Task: estimate the r2SCAN ΔSCF result for an In atom (with a share of the trapped electrons; neighbours O at 2.10, 2.19, 2.34 and 2.63 Å; nearest metal Zn at 2.86 Å; 2.0 Å from the defect) at an O vacancy holding one H (charge -1; as H on metal; the missing O was bonded to 1 In, 2 Ga and 1 Zn; nearest metals Zn at 1.6 Å, In at 2.0 Å, Ga at 2.3 Å, In at 3.2 Å and Ga at 3.4 Å) in low-density amorphous InGaZnO4 (5.24 g/cm³) (remark: not checked against measurements; a learned potential made the glass; it may ionize in a larger cell; metals trap two of the electrons, and in HSE06 such forms are almost never as stable as charge +1; without the cell's charged background, about 0.2 eV higher per unit of positive charge).
Answer: XPS chemical shift ΔE_b of the In 3d level relative to its mean in the defect-free film -0.90 eV